Q: What does r2SCAN+rVV10 give for polar orthorhombic (Pca21) Hf0.5Zr0.5O2 with Sc on 12.5% of the cation sites and compensating vacancies on 3.12% of the O sites ((001) film at -2% biaxial strain, one quasi-random Hf14Zr14Sc4O62 cell, uniform polarization reversal through the tetragonal structure) (remark: the polar phase is strongly distorted)?
A: The mean travel of the anions relative to the cations is 0.450 Å and the effective charge of an anion over its travel is -2.04 e.

Q: What does r2SCAN+rVV10 give for polar orthorhombic (Pca21) HfO2 with Y on 6.25% of the cation sites and compensating vacancies on 1.56% of the O sites ((001) epitaxial film, biaxial strain of 0%, alloy modelled by one Hf30Y2O63 SQS, spatially uniform switching where the spacer layers turn polar and the polar layers turn into spacers)?
A: The mean travel of the anions relative to the cations is 0.536 Å and the effective charge of an anion over its travel is -1.95 e.

Q: What does r2SCAN+rVV10 give for polar orthorhombic (Pca21) Hf0.5Zr0.5O2 with Be on 3.12% of the cation sites and compensating vacancies on 1.56% of the O sites ((111) epitaxial film, biaxial strain of -2%, alloy modelled by one Zr16Hf15BeO63 SQS, spatially uniform switching where the spacer layers turn polar and the polar layers turn into spacers)?
A: The mean travel of the anions relative to the cations is 0.540 Å and the effective charge of an anion over its travel is -2.00 e.

Q: What does r2SCAN+rVV10 give for polar orthorhombic (Pca21) HfO2 with Al on 12.5% of the cation sites and compensating vacancies on 3.12% of the O sites ((111) epitaxial film, biaxial strain of 0%, alloy modelled by one Hf28Al4O62 SQS, spatially uniform switching where the spacer layers turn polar and the polar layers turn into spacers) (remark: a more distorted form of the stress-free polar phase is lower)?
A: The mean travel of the anions relative to the cations is 0.354 Å and the effective charge of an anion over its travel is -1.95 e.

Task: estimate the r2SCAN+rVV10 result for polar orthorhombic (Pca21) ZrO2 with Sr on 6.25% of the cation sites and compensating vacancies on 3.12% of the O sites ((001) film at 0% biaxial strain, one quasi-random Zr30Sr2O62 cell, uniform polarization reversal with oxygen crossing the cation planes, through Pbcm).
Answer: mean travel of the anions relative to the cations 0.691 Å and effective charge of an anion over its travel -2.00 e

Task: estimate the r2SCAN+rVV10 result for polar orthorhombic (Pca21) HfO2 with In on 6.25% of the cation sites and compensating vacancies on 1.56% of the O sites ((001) epitaxial film, biaxial strain of +2%, alloy modelled by one Hf30In2O63 SQS, spatially uniform switching where the spacer layers turn polar and the polar layers turn into spacers).
Answer: mean travel of the anions relative to the cations 0.512 Å and effective charge of an anion over its travel -1.86 e

Task: estimate the r2SCAN+rVV10 result for Mg-Ti co-doped wurtzite GaN with 8.33% Mg and 8.33% Ti on the cation sites (film orientation (0001), biaxial strain -2%, one Ga40Mg4Ti4N48 SQS, switching path: uniform, via layered hexagonal).
Answer: mean travel of the anions relative to the cations 1.330 Å and effective charge of an anion over its travel -2.93 e

Task: estimate the r2SCAN+rVV10 result for polar o-Hf0.5Zr0.5O2 co-doped on the cation sublattice with Y (6.25%) and Ta (6.25%) ((001) epitaxial film, biaxial strain of 0%, alloy modelled by one Hf14Zr14Y2Ta2O64 SQS, spatially uniform switching where the spacer layers turn polar and the polar layers turn into spacers).
Answer: mean travel of the anions relative to the cations 0.568 Å and effective charge of an anion over its travel -1.96 e

Task: estimate the r2SCAN+rVV10 result for Mg-Sn co-doped wurtzite AlN with 16.7% Mg and 16.7% Sn on the cation sites (unstressed, one Al32Mg8Sn8N48 SQS, uniform polarity inversion across the flat-layer hexagonal state).
Answer: mean travel of the anions relative to the cations 1.212 Å and effective charge of an anion over its travel -2.98 e

Q: What does r2SCAN+rVV10 give for polar orthorhombic (Pca21) Hf0.5Zr0.5O2 with Ba on 3.12% of the cation sites and compensating vacancies on 1.56% of the O sites ((111) film at -2% biaxial strain, one quasi-random Zr16Hf15BaO63 cell, uniform polarization reversal with oxygen crossing the cation planes, through Pbcm)?
A: The mean travel of the anions relative to the cations is 0.630 Å and the effective charge of an anion over its travel is -2.04 e.

Q: What does r2SCAN+rVV10 give for polar orthorhombic (Pca21) ZrO2 with Ti on 12.5% of the cation sites ((111) epitaxial film, biaxial strain of -2%, alloy modelled by one Zr28Ti4O64 SQS, spatially uniform switching where the spacer layers turn polar and the polar layers turn into spacers)?
A: The mean travel of the anions relative to the cations is 0.610 Å and the effective charge of an anion over its travel is -1.99 e.

Task: estimate the r2SCAN+rVV10 result for polar o-HfO2 co-doped on the cation sublattice with Y (6.25%) and Ta (6.25%) ((001) epitaxial film, biaxial strain of -2%, alloy modelled by one Hf28Y2Ta2O64 SQS, spatially uniform switching where the spacer layers turn polar and the polar layers turn into spacers).
Answer: mean travel of the anions relative to the cations 0.597 Å and effective charge of an anion over its travel -2.02 e

Q: What does r2SCAN+rVV10 give for polar o-Hf0.5Zr0.5O2 co-doped on the cation sublattice with La (6.25%) and P (6.25%) (σ = 0, one Hf14Zr14La2P2O64 SQS supercell, coherent polarization reversal with polar/spacer layer exchange) (remark: the polar phase is strongly distorted; a more distorted form of the stress-free polar phase is lower)?
A: The mean travel of the anions relative to the cations is 0.462 Å and the effective charge of an anion over its travel is -1.99 e.

Q: What does r2SCAN+rVV10 give for polar orthorhombic (Pca21) Hf0.75Zr0.25O2 with Ca on 3.12% of the cation sites and compensating vacancies on 1.56% of the O sites (σ = 0, one Hf23Zr8CaO63 SQS supercell, coherent polarization reversal with polar/spacer layer exchange)?
A: The mean travel of the anions relative to the cations is 0.538 Å and the effective charge of an anion over its travel is -1.95 e.

Q: What does r2SCAN+rVV10 give for wurtzite GaN with Li on 12.5% of the cation sites and Hf on 25% of the cation sites (stress-free, one quasi-random Ga30Hf12Li6N48 cell, uniform polarization reversal through the layered hexagonal structure)?
A: The mean travel of the anions relative to the cations is 1.113 Å and the effective charge of an anion over its travel is -3.02 e.

Task: estimate the r2SCAN+rVV10 result for polar o-Hf0.5Zr0.5O2 co-doped on the cation sublattice with Al (6.25%) and W (3.12%) (zero stress, single Zr15Hf14Al2WO64 SQS, homogeneous polarization switching via Pbcm, O ions crossing the cation planes).
Answer: mean travel of the anions relative to the cations 0.790 Å and effective charge of an anion over its travel -2.03 e

Q: What does r2SCAN+rVV10 give for polar orthorhombic (Pca21) Hf0.5Zr0.5O2 with Y on 3.12% of the cation sites and F on 1.56% of the anion sites (stress-free, one quasi-random Zr16Hf15YO63F cell, uniform polarization reversal with oxygen crossing the cation planes, through Pbcm)?
A: The mean travel of the anions relative to the cations is 0.699 Å and the effective charge of an anion over its travel is -2.00 e.

Q: What does r2SCAN+rVV10 give for polar orthorhombic (Pca21) HfO2 with Ca on 6.25% of the cation sites and Nb on 12.5% of the cation sites (stress-free, one quasi-random Hf26Nb4Ca2O64 cell, uniform polarization reversal with oxygen crossing the cation planes, through Pbcm)?
A: The mean travel of the anions relative to the cations is 0.708 Å and the effective charge of an anion over its travel is -2.03 e.

Q: What does r2SCAN+rVV10 give for Be-Si co-doped wurtzite GaN with 8.33% Be and 8.33% Si on the cation sites (unstressed, one Ga40Be4Si4N48 SQS, uniform polarity inversion across the flat-layer hexagonal state)?
A: The mean travel of the anions relative to the cations is 1.249 Å and the effective charge of an anion over its travel is -2.98 e.

Task: estimate the r2SCAN+rVV10 result for Hf0.5Zr0.5O2 (Pca2₁) ((011) epitaxial film, biaxial strain of +3%, alloy modelled by one Hf16Zr16O64 SQS, spatially uniform switching where the spacer layers turn polar and the polar layers turn into spacers).
Answer: mean travel of the anions relative to the cations 0.502 Å and effective charge of an anion over its travel -1.91 e

Q: What does r2SCAN+rVV10 give for Ga-Lu co-doped wurtzite AlN with 8.33% Ga and 8.33% Lu on the cation sites (unstressed, one Al40Ga4Lu4N48 SQS, uniform polarity inversion across the flat-layer hexagonal state)?
A: The mean travel of the anions relative to the cations is 1.182 Å and the effective charge of an anion over its travel is -2.97 e.

Q: What does r2SCAN+rVV10 give for polar orthorhombic (Pca21) ZrO2 with La on 12.5% of the cation sites and W on 6.25% of the cation sites (stress-free, one quasi-random Zr26La4W2O64 cell, uniform polarization reversal through the tetragonal structure) (remark: the tetragonal structure is distorted)?
A: The mean travel of the anions relative to the cations is 0.448 Å and the effective charge of an anion over its travel is -1.95 e.

Task: estimate the r2SCAN+rVV10 result for Pca2₁ HfO2 with an uncompensated oxygen-vacancy concentration of 3.12% of the O sublattice ((111) film, 0% biaxial, Hf32O62 cell, uniform reversal (polar and spacer layers interchange)).
Answer: mean travel of the anions relative to the cations 0.578 Å and effective charge of an anion over its travel -2.01 e

Task: estimate the r2SCAN+rVV10 result for polar orthorhombic (Pca21) ZrO2 with In on 6.25% of the cation sites and compensating vacancies on 1.56% of the O sites ((001) epitaxial film, biaxial strain of 0%, alloy modelled by one Zr30In2O63 SQS, spatially uniform switching where the spacer layers turn polar and the polar layers turn into spacers).
Answer: mean travel of the anions relative to the cations 0.546 Å and effective charge of an anion over its travel -1.97 e

Task: estimate the r2SCAN+rVV10 result for polar o-HfO2 co-doped on the cation sublattice with Y (12.5%) and W (6.25%) (zero stress, single Hf26Y4W2O64 SQS, homogeneous polarization switching via the tetragonal phase).
Answer: mean travel of the anions relative to the cations 0.541 Å and effective charge of an anion over its travel -1.94 e

Q: What does r2SCAN+rVV10 give for polar o-HfO2 co-doped on the cation sublattice with Y (3.12%) and V (3.12%) (σ = 0, one Hf30YVO64 SQS supercell, coherent polarization reversal with polar/spacer layer exchange)?
A: The mean travel of the anions relative to the cations is 0.537 Å and the effective charge of an anion over its travel is -1.93 e.

Task: estimate the r2SCAN+rVV10 result for Zn-Zr co-doped wurtzite AlN with 16.7% Zn and 16.7% Zr on the cation sites (film orientation (0001), biaxial strain -1%, one Al32Zn8Zr8N48 SQS, switching path: uniform, via layered hexagonal).
Answer: mean travel of the anions relative to the cations 1.191 Å and effective charge of an anion over its travel -2.94 e